{"compound": "α-cristobalite SiO2(101) with 4.9 single silanols per nm²", "system": "O atom (in C10H24N3O3W; bonded to 2 O) of the adsorbed product of the step O-W(NtBu)2(NMe2)* + O3 → O-W(NtBu)2(NMeCH2-OOOH)* (earlier: W(NtBu)2(NMe2)2 binds at O-H and loses NMe2 as HNMe2), coverage 0.61 per nm²", "method": "r2SCAN ΔSCF on r2SCAN+rVV10 geometries", "remark": "its lab check passed, but had no case like this; the product may have lower forms", "initial-state O 1s chemical shift referenced to the substrate signal [eV]": 3.38}